Calculated properties

Within HSE06, the N_{O}–Li_{i} complex in monoclinic hafnium dioxide in P21/c (charge +1, spin 1/2, on the O site with 3 Hf at a mean 2.08 Å, about C1 symmetry, nucleus: Hf with 6 O at 2.07 to 2.23 Å, 1 N at 2.15 Å and 1 Li at 2.46 Å, 2.15 Å from the atom with the most spin) (remark: this charge is never the stable one; the isotropic part lacks core polarization) is found to have a principal ¹⁷⁷Hf hyperfine value (smallest in size) of -15.2 MHz, a principal ¹⁷⁷Hf hyperfine value (middle in size) of -16.2 MHz and a principal ¹⁷⁷Hf hyperfine value (largest in size) of -18.2 MHz. C on O's site next to Ti on Hf's site in HfZrO4 in Pc (polar orthorhombic phase, Hf and Zr in alternate (001) planes, charge -1, spin 1/2, on the O site with 2 Hf and 1 Zr at a mean 2.11 Å, about C1 symmetry, nucleus: Hf with 6 O at 2.04 to 2.27 Å and 1 C at 2.25 Å, 2.25 Å from the atom with the most spin) was studied in HSE06 (remark: hardly checked against measurements for such a metal; this charge is never the stable one; the isotropic part lacks core polarization), where its principal ¹⁷⁷Hf hyperfine value (smallest in size) equals -4.50 MHz, its principal ¹⁷⁷Hf hyperfine value (middle in size) equals -6.60 MHz and its principal ¹⁷⁷Hf hyperfine value (largest in size) equals -7.31 MHz.